Crystal, Case, Functional, Remark, Result
clean tungsten (110) surface, "reaction HfCp(NMe2)3 → C11H22HfN3* + H* (by C-H scission; HfCp(NMe2)3 = (cyclopentadienyl)tris(dimethylamido)hafnium) at a full inhibitor layer of benzenethiol (bound by PhSH → C6H5S* + ½ H2; 2.0 per nm²), less one molecule per cell,, lateral cell area 1.48 nm², under 10 Pa of gas", transition-state theory on r2SCAN+rVV10, not checked against measurements; with estimated vibrations, "base-10 logarithm of the per-site net rate in s⁻¹ at 150 °C, assuming no competing reactions 4.1; base-10 logarithm of the per-site net rate in s⁻¹ at 250 °C, assuming no competing reactions 4.1; base-10 logarithm of the per-site net rate in s⁻¹ at 350 °C, assuming no competing reactions 4.0"
clean copper (111) surface, "reaction Hf(MeCp)2Me2 → Hf(MeCp)2Me* + Me* (Hf(MeCp)2Me2 = dimethylbis(methylcyclopentadienyl)hafnium) at a full inhibitor layer of butanethiol (bound by BuSH → C4H9S* + ½ H2; 6.1 per nm²), 1.48 nm² periodic slab model", optB88-vdW//r2SCAN+rVV10, "not checked against measurements; a higher saddle may lie on the way; a surface atom is drawn up, over an unknown barrier; from a constrained structure, not a true saddle; the top may be a constrained point on the way into the layer", "apparent barrier (transition state vs. separated reactants) 2.72 eV; change in transition-state energy due to the inhibitor (inhibited − uninhibited, most favorable site on each) 2.82 eV"
a-HfO2 with a surface OH coverage of 6.7 per nm², "tetrakis(dimethylamido)hafnium adsorbed on a full inhibitor layer of imidazole (bound by imidazole + OH* → C3H3N2* + H2O; 3.3 per nm²), 1.19 nm² periodic slab model", transition-state theory on optB88-vdW//r2SCAN+rVV10, not checked against measurements; one patch of a glass that a learned potential made; with estimated vibrations, k_B T² d ln k_des/dT for molecular desorption at 250 °C 1.58 eV; log10 of the rate coefficient for molecular desorption in s⁻¹ at 150 °C 2.8; log10 of the rate coefficient for molecular desorption in s⁻¹ at 250 °C 6.4; log10 of the rate coefficient for molecular desorption in s⁻¹ at 350 °C 8.9
pristine (100) surface of TiN, "reaction [C3H4F3S]* + Ru(EtCp)2 → EtCp* + [C3H4F3S]Ru(EtCp) (Ru(EtCp)2 = bis(ethylcyclopentadienyl)ruthenium) at a full inhibitor layer of CF3C2H4SH (bound by CF3C2H4SH → C3H4SF3* + ½ H2; 5.6 per nm²), less one molecule per cell,, lateral cell area 1.78 nm², under 10 Pa of gas", transition-state theory on rev-vdW-DF2//r2SCAN+rVV10, "not checked against measurements; from a constrained structure, not a true saddle; the final products' energy is unknown; with estimated vibrations", "base-10 logarithm of the per-site net rate in s⁻¹ at 150 °C, assuming no competing reactions -71.2; base-10 logarithm of the per-site net rate in s⁻¹ at 250 °C, assuming no competing reactions -57.8; base-10 logarithm of the per-site net rate in s⁻¹ at 350 °C, assuming no competing reactions -48.6"
methylated amorphous SiO2 with 2.8 Si-CH3/nm² and 1.4 OH/nm² (model of SiOCH), "bis(acetylacetonato)dicarbonylruthenium adsorbed on a full inhibitor layer of acetic acid (bound by AcOH + OH* → C2H3O2* + H2O; 0.7 per nm²), 1.45 nm² periodic slab model", transition-state theory on ωB97M-V//r2SCAN+rVV10, not checked against measurements; crowded by its periodic images; one patch of a glass that a learned potential made; the slab may have a lower form; with estimated vibrations, k_B T² d ln k_des/dT for molecular desorption at 250 °C 0.93 eV; log10 of the rate coefficient for molecular desorption in s⁻¹ at 150 °C 7.6; log10 of the rate coefficient for molecular desorption in s⁻¹ at 250 °C 9.7; log10 of the rate coefficient for molecular desorption in s⁻¹ at 350 °C 11.2
(0001) face of ruthenium with atomic oxygen adsorbed in one of every four hcp hollows (2×2 periodicity), "reaction Hf(OtBu)4 → C16H35HfO4* + H* (by C-H scission, on the surface's metal atoms; Hf(OtBu)4 = tetrakis(tert-butoxo)hafnium), lateral cell area 1.76 nm², under 10 Pa of gas", transition-state theory on r2SCAN+rVV10, this method missed its lab check on sticking probabilities; other bonds change too; with estimated vibrations, "log10 k_r (reverse reaction, k_r in s⁻¹) at 250 °C 6.6"
amorphous Al2O3 slab terminated by 7.2 F per nm², "reaction F* + Hf(MeCp)2Me(OMe) → OMe* + Hf(MeCp)2MeF (Hf(MeCp)2Me(OMe) = methoxo(methyl)bis(methylcyclopentadienyl)hafnium), lateral cell area 2.22 nm², under 10 Pa of gas", transition-state theory on ωB97M-V//r2SCAN+rVV10, r2SCAN+rVV10 missed its lab check on sticking probabilities; a higher saddle may lie on the way; one patch of a glass that a learned potential made; the slab has a lower form, "base-10 logarithm of the per-site net rate in s⁻¹ at 150 °C, assuming no competing reactions -5.1; base-10 logarithm of the per-site net rate in s⁻¹ at 250 °C, assuming no competing reactions -0.3; base-10 logarithm of the per-site net rate in s⁻¹ at 350 °C, assuming no competing reactions 2.2; base-10 logarithm of the per-site net rate in s⁻¹ at 450 °C, assuming no competing reactions 2.5"